First-principles data

Q: What does rev-vdW-DF2 give for CH<sub>3</sub>CH(CH<sub>3</sub>)OH(ads) → CH<sub>3</sub>CH(CH<sub>2</sub>)OH(ads) + H(ads) on MeCp-covered Rh(111) (1.9 MeCp/nm²) (in-plane cell area 1.57 nm²) (remark: this method missed its lab check on clean surfaces' barriers)?
A: The forward barrier E<sub>a</sub>,fwd, referenced to the adsorbed reactant is 0.73 eV.

Q: What does optB88-vdW//rev-vdW-DF2 give for Si<sub>3</sub>H<sub>8</sub>(ads) → SiH<sub>3</sub>SiH<sub>2</sub>SiH<sub>2</sub>(ads) + H(ads) on Si-terminated NiSi<sub>2</sub>(111), CO-precovered at 7.8 nm⁻² (in-plane cell area 1.15 nm²) (remark: the same calculation in rev-vdW-DF2 missed its lab check on clean surfaces' barriers; the surface itself rearranges; the layer rearranges into a lower form than its reference; an adsorbed state may be short-lived; the layer has a lower arrangement that the search missed; counts from the reactant's rearranged layer; the top may be too high, as its layer is in a higher form than the reactant's; the layer is metastable)?
A: The forward barrier E<sub>a</sub>,fwd, referenced to the adsorbed reactant is 0.73 eV.

Task: estimate the rev-vdW-DF2 result for the reaction Ru(chd)(CO)3* → Ru(CO)3* + chd* on Al-terminated RuAl(100) precovered with 1.9 CH3CH(CH2)CH3 per nm² (1.61 nm² cell, chd: 1,3-cyclohexadiene) (remark: this method missed its lab check on clean surfaces' barriers; a lower path may have been missed; DFT didn't follow the whole path).
Answer: forward barrier E<sub>a</sub>,fwd, referenced to the adsorbed reactant 0.66 eV

Task: estimate the RPBE//rev-vdW-DF2 result for the reaction Hdmap* → dmap* + H* on Al/Cu-terminated θ-CuAl2(101) (Hdmap: 1-dimethylamino-2-propanol, dmap: 1-dimethylamino-2-propoxide).
Answer: forward barrier E<sub>a</sub>,fwd, referenced to the adsorbed reactant 0.43 eV and transition-state level on the energy profile, with the gas-phase reactant as zero 0.27 eV

Task: estimate the r²SCAN+rVV10//rev-vdW-DF2 result for SiH<sub>2</sub>F<sub>2</sub>(ads) → SiHF<sub>2</sub>(ads) + H(ads) on clean Si-terminated ZrSi<sub>2</sub>(021), axes c < a < b (remark: the same calculation in rev-vdW-DF2 missed its lab check; DFT didn't follow the whole path).
Answer: forward barrier E<sub>a</sub>,fwd, referenced to the adsorbed reactant 0.21 eV and transition-state level on the energy profile, with the gas-phase reactant as zero -0.16 eV

Task: estimate the r²SCAN+rVV10//rev-vdW-DF2 result for the elementary step CH<sub>3</sub>CH(CH<sub>3</sub>)O* + * → CH<sub>3</sub>C(CH<sub>3</sub>)O* + H* on Co(0001) (remark: the same calculation in rev-vdW-DF2 missed its lab check).
Answer: forward barrier E<sub>a</sub>,fwd, referenced to the adsorbed reactant 0.99 eV

Q: What does optB88-vdW//rev-vdW-DF2 give for the reaction Mo((CH3)3CN)2(N(CH3)2)2* → Mo(CH3C(CH2)(CH3)N)((CH3)3CN)(N(CH3)2)2* + H* on Mo(110) precovered with 2.3 (CH3)3CN per nm² (in-plane cell area 1.75 nm²) (remark: the same calculation in rev-vdW-DF2 missed its lab check on clean surfaces' barriers)?
A: The forward barrier E<sub>a</sub>,fwd, referenced to the adsorbed reactant is 0.87 eV.

Task: estimate the r²SCAN+rVV10//rev-vdW-DF2 result for the H-elimination step cyclo[C(CHCH<sub>3</sub>)CHCHCHCH]* → cyclo[C(CCH<sub>3</sub>)CHCHCHCH]* + H* on a CoSi<sub>2</sub>(110) slab with Co/Si termination (remark: the same calculation in rev-vdW-DF2 missed its lab check).
Answer: forward barrier E<sub>a</sub>,fwd, referenced to the adsorbed reactant 1.05 eV and transition-state level on the energy profile, with the gas-phase reactant as zero -1.54 eV